Computed values

According to r2SCAN+rVV10, an isolated sheet of monoclinic PbSeO3 in P2_1/m, #11 (2 monolayers) has a cleavage energy of 0.90 J/m². According to LDA, an isolated sheet of alpha-SnO (4 monolayers) has a cleavage energy of 0.56 J/m². At the PBE+D3(BJ) level, an isolated sheet of hexagonal MoSSe in P6_3mc, #186 (2 monolayers) shows a cleavage energy of 0.61 J/m². According to PBE+D3(BJ), a sheet of WSSe in P-3m1 (2 layers) has a cleavage energy of 0.59 J/m². According to rev-vdW-DF2, an isolated sheet of monoclinic FeCoP2S6 in C2, #5 (1 monolayer) has a cleavage energy of 0.32 J/m². According to r2SCAN+rVV10, a sheet of Tl2O in R-3m (2 layers) has a cleavage energy of 0.39 J/m². According to PBE+D3(BJ), an isolated sheet of trigonal HfSSe in P3m1, #156 (4 monolayers) has a cleavage energy of 0.44 J/m². At the r2SCAN+rVV10 level, an isolated sheet of trigonal SiH in P-3m1, #164 (4 monolayers) shows a cleavage energy of 0.18 J/m².